| Compound | System | Method | Remark | Result |
|---|---|---|---|---|
| clean Ru(0001) | reaction OMe* → O* + CH3* (ligand's decomposition on a metal; following MeOH → OMe* + H), slab model with a 1.01 nm² lateral cell | r2SCAN+rVV10 | not checked against measurements | E_rxn -1.01 eV; reaction energy for forming the product at the most favorable site found -1.11 eV |
| bare monoclinic-phase HfO2 (-111) substrate | C atom (bonded to 3 H and Ga; C-Ga 1.96 Å) of intact adsorbed GaMe3, adsorbed at a surface density of 0.76 × 10¹⁴ per cm² | PBEsol ΔSCF on r2SCAN+rVV10 geometries | not checked against measurements | ΔE_B(C 1s) relative to gas-phase TMGa (C bound to 3 H and Ga) -1.22 eV |
| Al + Te system (two neutral atoms in free space) | lowest potential curve found, separated-atom asymptote set to zero | scalar-relativistic ωB97M-V | not checked against measurements | energy relative to the separated atoms at R = 1.1 Å 76.05 eV; energy relative to the separated atoms at R = 1.2 Å 51.49 eV; energy relative to the separated atoms at R = 1.3 Å 35.04 eV; energy relative to the separated atoms at R = 1.4 Å 23.51 eV; energy relative to the separated atoms at R = 1.5 Å 15.23 eV; energy relative to the separated atoms at R = 1.6 Å 9.230 eV |
| amorphous indium gallium zinc oxide with an atomic ratio of In:Ga:Zn = 5:1:6 | O atom (of a hydroxyl; neighbours Zn at 2.10 Å (which has 4 O), In at 2.28 Å (5 O), In at 2.36 Å (6 O); H at 0.998 Å; 1.0 Å from the defect) at interstitial H (charge +1; as a hydroxyl; nearest metals Zn at 2.5 Å, In at 2.6 Å, In at 2.7 Å, In at 3.1 Å and Ga at 3.2 Å) | HSE06 ΔSCF on r2SCAN geometries | a learned potential made the glass; without the cell's charged background, about 0.2 eV higher per unit of positive charge | ΔE_B(O 1s) with respect to the pristine-film O average 1.20 eV |
| non-crystalline Ta2O5 with 4.7 surface OH groups per square nanometer | tricarbonyl(2,3-dimethylbutadiene)ruthenium adsorbed, 1.27 nm² of surface per supercell | HSE06-D3(BJ)//r2SCAN+rVV10 | not checked against measurements; one patch of a glass that a learned potential made; the slab has a lower form | molecular ΔE_ads (negative for binding) -1.34 eV |
| gas-phase reaction InMe2(NEt2) → InHMe2 + EtN=CHMe | - | ωB97M-V//PBE0-D3(BJ) | not checked against measurements | enthalpy of reaction at 298 K 87.6 kJ/mol; ΔG_r at 298 K and 1 bar 34 kJ/mol; ΔG_r at 500 K and 1 bar -6 kJ/mol; ΔG_r at 700 K and 1 bar -46 kJ/mol |
| gas-phase dissociation BMeCl2⁻ → BMeCl + Cl⁻ | - | ωB97M-V//ωB97X-D3(BJ) | not checked against measurements; the ion is at best metastable | fragmentation energy at 0 K 1.65 eV |
| gas-phase dissociation AlH(OEt)⁺ → Al(OEt)⁺ + H | - | ωB97M-V//ωB97X-D3(BJ) | not checked against measurements | fragmentation energy at 0 K 3.41 eV |
| rock salt Al0.67Sc0.33N with B on 16.7% of the cation sites | stress-free, one quasi-random Al24Sc16B8N48 cell | r2SCAN+rVV10 | not checked against measurements | lattice constant a 4.249 angstrom |
| H interstitial defect in amorphous In2O3 | 180-atom supercell, sample 2, E_F at the CBM, referenced to ½H2 | HSE06 | a learned potential made the glass; the activation energy is too high, to judge by measurements | E_form,min + E_mig (long-range), charge +1 -0.46 eV |
| splitting of SiCl3CH3* into CH3* and SiCl3* on the silicon-terminated (021) face of ZrSi2 (c the shortest axis, b the longest) | - | harmonic transition-state theory on rev-vdW-DF2 | this method missed its lab check on barriers | lg(k_fwd/s⁻¹) at 200 °C -4.6; lg(k_fwd/s⁻¹) at 300 °C -1.7; lg(k_fwd/s⁻¹) at 400 °C 0.4; base-10 logarithm of the per-site reverse rate constant in s⁻¹ at 300 °C and unit coverages -11.0; log10 of the reactive sticking coefficient at 300 °C -14.6 |
| amorphous In-Zn-O with In:Zn = 5:1 | O atom (bonded to 2 In and 2 Zn; to 3 In and 1 Zn without the defect; 2.93 Å from the defect) at an O vacancy holding two H (charge 0; as two H on metals; the missing O was bonded to 4 In and 1 Zn; nearest metals Zn at 1.7 Å, In at 2.4 Å, In at 2.6 Å, In at 2.7 Å and In at 2.7 Å) | HSE06 on r2SCAN geometries | such values missed their lab check; a learned potential made the glass | ¹⁷O C_Q -1.91 MHz |